Computed values

At the SevenNet-0 (machine-learned potential) level, Hg substituting for Tl in Pd3TlH (space group Pm-3m) (1 in 7) shows a substitutional energy of 0.18 eV. At the HSE06 level, a Pb3Mg2S3Se2(11-20) slab (space group R-3m, no. 166) (6.0 Å slab) shows an ionization potential of 4.89 eV. At the HSE06 level, the (10-11) surface plane of hexalithium uranate (Li6UO6) (space group R-3m, no. 166) (15.5 Å slab) shows an ionization potential of 5.72 eV. According to optPBE-vdW, the (1 0 0) surface plane of aluminium antimonide (AlSb) (space group P4_2/mnm, no. 136) (11.2 Å slab) (remark: doubtful: it includes the strain energy of another functional's geometry) has a γ_surf of 0.47 J m⁻². At the r²SCAN+D3(BJ) level, W4ZrHf (space group F-43m, no. 216) shows a mean atomic volume of 18.1 Å³ per atom. At the PBEsol level, NiCuIr2Ti12 (space group Fm-3, no. 202) shows a density of electronic states g(E) within roughly 0.4 eV on either side of the Fermi level of 1.280 states/eV per atom and a mixing energy relative to Ti6IrCu and Ti6IrNi in the Pm-3 structure of -2.140 meV atom⁻¹. According to r²SCAN+rVV10+SOC, a neutral interstitial C atom (C_i) in Cu2AuPd5 (space group I4/mmm, no. 139) (32-atom host supercell, chemical potentials taken from the elemental phases) has a formation energy E_f of 1.34 eV. According to PET-MAD-S 1.6 (machine-learned potential), SrBaSi4 (space group P2/m, no. 10) has a G_H of 32.67 GPa, an E_VRH of 80.97 GPa, a mixing energy relative to BaSi2 and SrSi2 in the P-3m1 structure of 4.767 meV atom⁻¹, a Poisson's ratio (Voigt–Reuss–Hill average) of 0.239, a longitudinal sound velocity v_l (polycrystalline) of 5.004 km s⁻¹ and a transverse acoustic velocity v_T in polycrystalline form of 2.930 km s⁻¹. According to LAK, the (1 1 0) surface plane of gallium(III) arsenate (GaAsO4) (space group C222_1, no. 20) (10.0 Å slab) (remark: doubtful: it includes the strain energy of another functional's geometry) has a γ_surf of 0.88 J m⁻². At the r2SCAN level, a Sn substitutional on As (SnAs) in Ga4As3Bi (space group P-43m, no. 215) (sublattice concentration 1/12) shows a cell parameter a of 5.866 Å, a ⟨d_NN⟩ (dopant site, 4-fold coordination) of 2.606 Å and a per-atom volume change ΔV/V_0 of 1.347 %. At the r2SCAN level, a Sb substitutional on S (SbS) (next to 1 Cu and 3 Ti) in CrTi3Cu2S8 (space group R-3m, no. 166) (sublattice concentration 1/16) (remark: not the ground state) shows a density of electronic states g(E) within roughly 0.4 eV on either side of the Fermi level of 0.365 states/eV per atom and a maximum local spin moment of 2.885 Bohr magnetons. According to AM05, Zn substituting for Ga in Mo4GaSe8 (space group F-43m) (1 in 4) has a density of electronic states g(E) within roughly 0.4 eV on either side of the Fermi level of 0.544 states/eV per atom, a degree of spin polarisation around E_F of -9.72 %, a cell spin magnetic moment of 4.295 Bohr magnetons and a maximum local spin moment of 0.254 Bohr magnetons. At the HISS level, a PdFeYSi2(1 0 0) slab (space group I-4m2, no. 119) (5.9 Å slab) shows a degree of spin polarisation around E_F of 39.83 % and a maximum local spin moment of 3.009 Bohr magnetons. According to r²SCAN+rVV10, the (11-20) surface of AlB2-type CrB2 (space group P6/mmm) (4.4 Å film) has a density of electronic states g(E) within roughly 0.2 eV on either side of the Fermi level of 0.334 states/eV per atom, a degree of spin polarisation around E_F of -10.61 % and a maximum local spin moment of 1.207 Bohr magnetons. At the HSE06 level, a Ge substitutional on Sb (GeSb) (site 4 of 6) in a sheet of Sb2SSeTe (sublattice concentration 1/18) (remark: doubtful: the cells may differ in a second way, such as a distortion that only some of them made, so their differences needn't come from the stated change) shows a calculated largest eigenvalue gap in the neighborhood of the Fermi level of 0.988 eV. At the LDA level, NiAu2In (space group P4/mmm) shows a density of electronic states g(E) within roughly 0.4 eV on either side of the Fermi level of 0.477 states/eV per atom.